Simulation summary

compound  space group  functional  result
GeS2  P42/nmc  vdW-DF  elastic constant C33 24.48 GPa; elastic constant C44 9.40 GPa; Poisson's ratio (Hill average) 0.264
Ag2 Al2 La1  #129  DFT (PBEsol)  elastic constant C33 106.7 GPa; elastic constant C44 43.79 GPa; Poisson's ratio (Hill average) 0.336; longitudinal speed of sound in a polycrystal 4.433 km/s; transverse speed of sound in a polycrystal 2.203 km/s; elastic Debye temperature 267.9 K
Ga2 Sr1 Y1 Zn2  #164  DFT (PBEsol)  elastic constant C33 75.24 GPa; elastic constant C44 32.65 GPa; Poisson's ratio (Hill average) 0.207; longitudinal speed of sound in a polycrystal 4.440 km/s; transverse speed of sound in a polycrystal 2.699 km/s; elastic Debye temperature 318.4 K
B2 Nb4 S1 Sn1  #187  DFT (PBEsol)  elastic constant C33 290.5 GPa; elastic constant C44 143.8 GPa; Poisson's ratio (Hill average) 0.253; longitudinal speed of sound in a polycrystal 6.544 km/s; transverse speed of sound in a polycrystal 3.765 km/s; elastic Debye temperature 505.4 K
Ca4La2As3O2  I4/mmm  DFT (PBEsol)  elastic constant C33 140.4 GPa; elastic constant C44 33.10 GPa; Poisson's ratio (Hill average) 0.254; longitudinal speed of sound in a polycrystal 5.142 km/s; transverse speed of sound in a polycrystal 2.951 km/s; elastic Debye temperature 345.9 K
B2 Ir3 Y1  #191  DFT (PBEsol)  elastic constant C33 372.8 GPa; elastic constant C44 136.6 GPa; Poisson's ratio (Hill average) 0.274; longitudinal speed of sound in a polycrystal 5.626 km/s; transverse speed of sound in a polycrystal 3.141 km/s; elastic Debye temperature 440.6 K
Mg1 Te5 Y4  #87  DFT (PBEsol)  elastic constant C33 149.4 GPa; elastic constant C44 14.15 GPa; Poisson's ratio (Hill average) 0.327; longitudinal speed of sound in a polycrystal 3.948 km/s; transverse speed of sound in a polycrystal 2.001 km/s; elastic Debye temperature 220.7 K
Br6 Cs1 Sb1 Sn1  #149  DFT (PBEsol)  elastic constant C33 8.91 GPa; elastic constant C44 4.57 GPa; Poisson's ratio (Hill average) 0.391; longitudinal speed of sound in a polycrystal 1.886 km/s; transverse speed of sound in a polycrystal 0.799 km/s; elastic Debye temperature 77.27 K
N4 Nb1 Ta2 Zr1  #187  DFT (PBEsol)  elastic constant C33 645.2 GPa; elastic constant C44 183.9 GPa; Poisson's ratio (Hill average) 0.247; longitudinal speed of sound in a polycrystal 7.163 km/s; transverse speed of sound in a polycrystal 4.154 km/s; elastic Debye temperature 622.5 K
Ag1 Al1 Cd2 S4  #121  DFT-LDA  elastic constant C33 84.07 GPa; elastic constant C44 26.61 GPa; highest zone-centre vibration of the computed cell 438.6 cm⁻¹; Poisson's ratio (Hill average) 0.382; longitudinal speed of sound in a polycrystal 4.667 km/s; transverse speed of sound in a polycrystal 2.041 km/s
Al1 Ir2 W1  #123  DFT (PBEsol)  elastic constant C33 440.5 GPa; elastic constant C44 204.5 GPa; Poisson's ratio (Hill average) 0.249; longitudinal speed of sound in a polycrystal 5.534 km/s; transverse speed of sound in a polycrystal 3.198 km/s; elastic Debye temperature 438.1 K
Cd1 Cl6 Cs1 Tl1  #149  DFT (PBEsol)  elastic constant C33 15.81 GPa; elastic constant C44 5.89 GPa; Poisson's ratio (Hill average) 0.342; longitudinal speed of sound in a polycrystal 2.500 km/s; transverse speed of sound in a polycrystal 1.224 km/s; elastic Debye temperature 126.5 K